First-principles data

According to r²SCAN on HSE06 geometries, Ge on Zr's site next to a vacancy of O in monoclinic ZrO2 in P21/c (charge +1, spin 1/2, on the O site with 3 Zr at a mean 2.09 Å, about C1 symmetry, nucleus: Zr with 7 O at 2.06 to 2.28 Å, 3.72 Å from the atom with the most spin) (remark: this charge is never the stable one; the isotropic part lacks core polarization; in a test radical the isotropic part was over 25% off the all-electron value) has an axial hyperfine parameter b of ⁹¹Zr (defined by A∥ = a + 2b) of -0.71 MHz.